When Hf0.5Zr0.5O2 with the monoclinic P21/c structure, Sc acceptors on 6.25% of the cation sublattice, O-site vacancies (1.56%) providing charge compensation (in-plane lattice fixed to the polar phase's (001) plane at +2% biaxial strain, most stable orientation of this phase, one Hf15Zr15Sc2O63 special quasirandom structure) is calculated with HSE06 on r2SCAN+rVV10 geometries (remark: not checked against measurements), the shift of the highest occupied level from its position in the polar Pca2_1 film, using anion alignment is 0.09 eV and the CBM relative to the polar Pca21 film's CBM, anion-aligned is 0.12 eV.

When one N atom replacing one O atom in amorphous In-Ga-Zn oxide (In:Ga:Zn atomic ratio 1:1:2) (original local environment of the O site: 1 Ga at 1.92 Å, 2 Zn at 1.94 and 2.03 Å, 1 In at 2.20 Å) is calculated with r²SCAN (remark: a learned potential made the glass; not checked against measurements, and a related check on crystals missed; a single hole may be bound too weakly; one site in one model), the (+/0) CTL below the CBM is 0.90 eV, the (0/-) CTL below the CBM is 0.63 eV, the (+/0) CTL above the VBM is 0.45 eV and the (0/-) CTL above the VBM is 0.72 eV.

We ran rev-vdW-DF2 on a Cp overlayer on the mixed Al/Ni-terminated (110) face of NiAl (surface cell area 1.64 nm²) and found that its work function of the adsorbate-covered surface at 2.4 per nm² is 3.81 eV, its mean atoms-in-molecules (Bader) net charge per adsorbate at 2.4 per square nanometre is -0.77 e, its work function of the adsorbate-covered surface at 3.0 per nm² is 3.87 eV, its mean atoms-in-molecules (Bader) net charge per adsorbate at 3.0 per square nanometre is -0.72 e, its work function of the adsorbate-covered surface at 4.3 per nm² is 3.91 eV and its mean atoms-in-molecules (Bader) net charge per adsorbate at 4.3 per square nanometre is -0.67 e.

We ran PBE0-D3(BJ) on gaseous SrBr2 and found that its central-atom-to-ligand Sr-Br distance is 2.753 Å, its q_IAO of the central Sr is 1.82 e and its Q_Bader of the central Sr is 1.63 e.